Formula & Space group & Method & Density of states N(E) averaged over approximately EF ± 0.2 eV [states/eV per atom] \\
\hline
tetragonal TiNb2Al & P42/mmc & HISS & 0.854 \\